Simulation summary

compound & system & method & remark & harmonic wavenumber of the highest localised defect vibration (host immobilised) [1/cm] & AIM charge q(F) of that atom [e] \\
\hline
F on O's site in amorphous InGaZnO4 (cooled at 3 K/ps) & charge +1, as a fluoride ion, with F bonded to Ga at 2.10 Å, Zn at 2.17 Å, In at 2.19 Å & DFT (r2SCAN) & a learned potential made the glass & 377 & -0.80 \\
fluorine incorporated in place of oxygen in an amorphous Ga-Zn-O network (Ga-to-Zn ratio of 5 to 1) & charge +1, as a fluoride ion, with F bonded to Ga at 1.93 Å, Ga at 2.12 Å, Zn at 2.18 Å & DFT (r2SCAN) & a learned potential made the glass & 430 & -0.80 \\